DFT results

Within r2SCAN meta-GGA, an O atom (bonded to 3 In and 1 Zn; 3.09 Å from the defect) at an O vacancy holding two H (charge 0; as two H on metals; the missing O was bonded to 1 In, 1 Ga and 1 Zn; nearest metals Ga at 2.0 Å, Zn at 2.2 Å, In at 2.2 Å, Ga at 3.0 Å and Zn at 3.7 Å) in a-InGaZnO4 at a low density of 4.75 g/cm³ (remark: not checked against measurements; a learned potential made the glass; with the core hole its sign may differ) is found to have an initial-state chemical shift of the O 1s binding energy from its mean in the defect-free film of -0.02 eV and an initial-state O 1s core-level shift (CLS) from the same atom's binding energy in the pristine structure of -0.01 eV.